Calculated properties

- Hf4CoBi2 (C2/c, #15), ruthenium substituting for cobalt (Ru_{Co}), substitution level 1/4: r2SCAN substitution energy -0.53 eV
- TiTa2VC3 (R3m, #160), nitrogen substituting for carbon (N_{C}) (next to 3 Ta and 3 V), substitution level 1/12: PBEsol substitution energy -1.29 eV